DFT results

Fe3Co3Zn2C2 (P4mm, no. 99), biaxially strained by -2% in the (001) plane | DFT (PBEsol) | volume 9.9 Å^3/atom